Simulation summary

With DFT-r2SCAN, we obtain for monoclinic Ba2Zn2Ge in No. 12 a formation energy of -0.40 eV/atom.
With r2SCAN+U, we obtain for SmCu3Fe4O12 in Im-3 a formation energy of -1.57 eV/atom.
Calculations on orthorhombic CeAcS3 in No. 62 with r2SCAN+rVV10 yield a formation energy of -2.50 eV/atom.
With DFT-r2SCAN, we obtain for Zr3PdAl3Ge2 in P-62m a formation energy of -0.73 eV/atom.
With DFT-r2SCAN, we obtain for orthorhombic LiSc3S4 in No. 65 a formation energy of -2.09 eV/atom.
With r2SCAN+U, we obtain for UZr2F12 in C2/m a formation energy of -4.05 eV/atom.
With DFT-r2SCAN, we obtain for hexagonal Cs in No. 194 a formation energy of 0.00 eV/atom.
Calculations on orthorhombic MnPd4Zn3 in No. 47 with DFT-r2SCAN yield a formation energy of -0.57 eV/atom.